Crystal	Symmetry	Theory	Density of states within about 0.2 eV of the Fermi level [states/eV per atom]
orthorhombic Pb3LaSe4	Cmmm, No. 65	WC	0.383